Computed values

| compound | case | functional | mean BEC of O perpendicular to c [e] | average cc component of the Born effective charge tensor of O [e] |
|---|---|---|---|---|
| Ca-substituted wurtzite Zn$_{0.67}$Mg$_{0.33}$O (8.33% cation-site substitution) | zero external stress, random alloy modelled by one Zn$_{28}$Mg$_{16}$Ca$_{4}$O$_{48}$ SQS | r²SCAN+rVV10 | -1.98 | -2.03 |
| wurtzite Zn0.67Mg0.33O with Zr on 4.17% of the cation sites and compensating vacancies on 4.17% of the cation sites | stress-free, one quasi-random Zn28Mg16Zr2O48 cell | r²SCAN+rVV10 | -1.97 | -2.07 |